Compound  Space group  System  Theory  Remark  Result  lab value
SrCaBr4  R-3m  (11-20) surface, 10.4 Å film  HSE06@PBE  -  theoretical Eg (direct) 4.811 eV  -
(110)-oriented S2Ti surface  No. 122  5.7-Å-thick slab  HSE03  -  theoretical band-gap energy 1.6 eV  bulk S2Ti (CdI2 type, P-3m1): band gap = 0.3 eV (single crystal)
ScInAl2N4  R3m  neutral N vacancy (next to 3 Al and 3 Sc), 32-atom cell, from the pure elements  PBE  -  E_form 4.0 eV  -
Co2Os  No. 15  -  PBE  -  near-Fermi-level density of states (DOS, window half-width ≈ 0.4 eV) 1.218 states/eV per atom  -
SrNb3O6  R3m  -  PBEsol  -  theoretical band-gap energy 0.0 eV  -
Al2Cu  No. 47  neutral vacant Al site (Va_Al) (next to 10 Al and 2 Cu), 36-atom cell, Al-rich growth conditions  PET-OMat-S (machine-learned potential)  -  E_form 0.3 eV  -
C2CrTi  No. 166  -  PBE  doubtful: the average over energy may be far from the value at the Fermi level itself, and can even change the other way  near-Fermi-level density of states (DOS, window half-width ≈ 0.4 eV) 0.564 states/eV per atom  -
(111)-oriented Cu3Au-type InNi3 surface  -  6.5-Å-thick slab  PBE  -  mean distance to the closest neighbouring atom 2.551 angstrom; distance between the top and bottom atomic planes of the slab 4.789 angstrom; shortest interatomic distance 2.518 angstrom  -
AlGa2PSb2  No. 156  -  PBEsol  -  lowest zone-centre optic mode frequency (negative when imaginary) 41.49 cm^-1  -
(001)-oriented eta-AuSn4 surface  No. 68  9.8-Å-thick slab  vdW-DF  -  electron work function 4.2 eV  -
(001)-oriented rock-salt BrNa surface  No. 225  15.1-Å-thick slab  PBE  -  theoretical band-gap energy 4.2 eV  bulk BrNa (NaCl structure, Fm-3m): band gap = 7.5 eV
HfN6Nb5  No. 187  -  r²SCAN  -  near-Fermi-level density of states (DOS, window half-width ≈ 0.4 eV) 0.220 states/eV per atom  -
(001)-oriented rock-salt InP surface  No. 225  16.4-Å-thick slab  r²SCAN  -  near-Fermi-level density of states (DOS, window half-width ≈ 0.2 eV) 0.522 states/eV per atom  -
Mo3PtSSe4Te3  No. 6  -  LDA  doubtful: it includes the strain energy of another functional's geometry  mixing energy relative to Mo4SSe4Te3 and Pt4SSe4Te3 in the Pm structure 17.32 meV/atom  -
(100)-oriented As2BaCu2 surface  No. 139  6.3-Å-thick slab  r2SCAN+D3(BJ)  -  electron work function 3.8 eV  -
Cu3Ni2  No. 12  -  PBE  -  shortest interatomic distance 2.515 angstrom  -
(100)-oriented SiTi surface  No. 65  7.3-Å-thick slab  BLYP  -  near-Fermi-level density of states (DOS, window half-width ≈ 0.2 eV) 0.721 states/eV per atom  -
(010)-oriented Al4As3P surface  No. 8  4.0-Å-thick slab  r²SCAN  -  mean distance to the closest neighbouring atom 2.342 angstrom; distance between the top and bottom atomic planes of the slab 2.552 angstrom; shortest interatomic distance 2.287 angstrom  -
Pt3S2SeTe3  No. 146  -  PET-OMat-S (machine-learned potential)  -  arithmetic mean of the Voigt and Reuss shear moduli 33.65 GPa; Young's modulus (Voigt–Reuss–Hill average) 82.29 GPa; elastic stiffness coefficient c11 145.9 GPa; elastic stiffness coefficient c12 45.56 GPa; elastic stiffness coefficient c13 26.54 GPa; elastic stiffness coefficient c33 42.97 GPa  -
CuAu-ordered Ga2PAs  P-4m2  Sb substituting for As, 1 in 8  r²SCAN  -  lattice constant a 3.949 angstrom; lattice constant c 5.591 angstrom; ⟨d⟩ from the doped site to its 4 NNs 2.573 angstrom; change in average atomic volume 1.581 %  -
BrClTl2  No. 166  -  PET-MAD-S 1.6 (machine-learned potential)  -  arithmetic mean of the Voigt and Reuss shear moduli 5.49 GPa; Young's modulus (Voigt–Reuss–Hill average) 15.05 GPa; elastic stiffness coefficient c11 27.13 GPa; elastic stiffness coefficient c12 13.05 GPa; elastic stiffness coefficient c13 18.40 GPa; elastic stiffness coefficient c33 22.06 GPa  -
beta-Mn2O7V2  -  neutral vacant O site (Va_O) (4-fold site), supercell size: 33 atoms, reference: pure elements  PBEsol  doubtful: it includes the strain energy of another functional's geometry  E_form 4.5 eV  -
(11-20)-oriented C2PdRb2 surface  No. 164  8.0-Å-thick slab  PBE  -  ionization potential (IP) 2.3 eV  -
(100)-oriented AsGa3N2 surface  No. 119  3.5-Å-thick slab  PBE+D3  doubtful: it includes the strain energy of another functional's geometry  specific surface energy 0.6 J/m2  -